First-principles data

Formula & Space group & Theory & Remark & Highest phonon wavenumber at q = 0 (without LO–TO splitting) [cm^-1] \\
\hline
ordered In$_{0.25}$Ga$_{0.75}$As$_{0.75}$Sb$_{0.25}$ & Pm, #6 & GGA-PBEsol & without LO-TO splitting & 245 \\